DFT results

crystal  symmetry  system  functional  remark  result
hexagonal AgAl2B6  P6/mmm, no. 191  -  HSE12s+SOC  -  density of states N(E) averaged over approximately EF ± 0.2 eV 0.128 states/eV per atom
tetragonal CaCu2Zn2B  P4/mmm, no. 123  -  TPSS  -  density of states N(E) averaged over approximately EF ± 0.2 eV 0.267 states/eV per atom
trigonal TiNbAu  P-3m1, no. 164  -  PBEsol  -  density of states N(E) averaged over approximately EF ± 0.2 eV 0.723 states/eV per atom; shear modulus (VRH average) 61.72 GPa; E_Hill 165.6 GPa; C11 274.4 GPa; C12 151.0 GPa; C13 110.2 GPa
tetragonal BaMgAlSn2  I-4m2, no. 119  +0.75% shear, axes [001] and [100]  r²SCAN  -  density of states N(E) averaged over approximately EF ± 0.2 eV 0.387 states/eV per atom; elastic strain energy 0.087 meV per atom; τ 0.126 GPa
orthorhombic IrAgCu2Al4  Cmm2, no. 35  -  WC  -  density of states N(E) averaged over approximately EF ± 0.2 eV 0.285 states/eV per atom
tetragonal YPtAu2  P4/mmm, no. 123  -  r²SCAN  -  density of states N(E) averaged over approximately EF ± 0.2 eV 0.609 states/eV per atom; avg. Fermi velocity vF 5.202 10⁵ m/s
cubic HfNi2Ga  Fm-3m, no. 225  -  PBEsol  -  density of states N(E) averaged over approximately EF ± 0.2 eV 0.699 states/eV per atom; avg. Fermi velocity vF 3.602 10⁵ m/s; directionally averaged bare plasma frequency 4.393 eV; product of resistivity and electron mean free path, averaged over directions 9.892 10⁻¹⁶ Ω m²
cubic PdAgZnIn  F-43m, no. 216  -  PBEsol  -  density of states N(E) averaged over approximately EF ± 0.2 eV 0.279 states/eV per atom; avg. Fermi velocity vF 12.46 10⁵ m/s; shear modulus (VRH average) 20.62 GPa; E_Hill 58.67 GPa; C11 131.9 GPa; C12 122.7 GPa
tetragonal Cu2IrAg  P4/mmm, no. 123  -  PBEsol  -  density of states N(E) averaged over approximately EF ± 0.2 eV 0.581 states/eV per atom; C11 347.6 GPa; C12 56.58 GPa; C13 182.8 GPa; C33 284.8 GPa; C44 110.7 GPa
tetragonal Ti2NiAu  P4mm, no. 99  +2.4% biaxial strain in (100), no Poisson relaxation  SCAN+rVV10  -  density of states N(E) averaged over approximately EF ± 0.2 eV 0.771 states/eV per atom; avg. Fermi velocity vF 2.828 10⁵ m/s
rhombohedral BaHfSb2  R-3m, no. 166  lattice parameters set to BaHfAs2 values  SCAN  -  density of states N(E) averaged over approximately EF ± 0.2 eV 0.209 states/eV per atom; avg. Fermi velocity vF 7.093 10⁵ m/s
CrB4  Immm  +1.6% uniaxial strain along [100]  AM05  -  density of states N(E) averaged over approximately EF ± 0.2 eV 0.123 states/eV per atom
tetragonal Zn2As  P4/nmm, no. 129  -  HSE06  -  density of states N(E) averaged over approximately EF ± 0.2 eV 0.275 states/eV per atom
hexagonal Cu5Ag  P-6m2, no. 187  -  r²SCAN  doubtful  density of states N(E) averaged over approximately EF ± 0.2 eV 0.303 states/eV per atom
tetragonal YScIn6  P4/mmm, no. 123  -  revTPSS  -  density of states N(E) averaged over approximately EF ± 0.2 eV 0.544 states/eV per atom
YNiZn4  R3m  on the lattice of YPdZn4  HSE06  -  density of states N(E) averaged over approximately EF ± 0.2 eV 0.517 states/eV per atom